DFT results

HSE06 on r2SCAN geometries run on amorphous In-Ga oxide (In:Ga = 2:1), O atom (bonded to 4 In; 3.08 Å from the defect) at an O vacancy holding one H (charge -1; as H on metal; the missing O was bonded to 2 In and 1 Ga; nearest metals Ga at 1.8 Å, In at 2.0 Å, In at 2.4 Å, In at 3.4 Å and In at 3.5 Å) (remark: such values missed their lab check; a learned potential made the glass; it may ionize in a larger cell; metals trap two of the electrons, and in HSE06 such forms are almost never as stable as charge +1; includes a lasting rearrangement of the glass) finished: quadrupole coupling C_Q of ¹⁷O = 2.02 MHz
HSE06 on r2SCAN geometries run on amorphous In-Ga-O with In:Ga = 1:5, O atom (bonded to 1 In and 2 Ga; 3.65 Å from the defect) at an O vacancy holding one H (charge -1; as H on metal; the missing O was bonded to 3 Ga; nearest metals Ga at 2.0 Å, Ga at 2.2 Å, Ga at 2.2 Å, Ga at 3.4 Å and In at 3.5 Å) (remark: such values missed their lab check; a learned potential made the glass; it may ionize in a larger cell; metals trap two of the electrons, and in HSE06 such forms are almost never as stable as charge +1) finished: quadrupole coupling C_Q of ¹⁷O = 5.81 MHz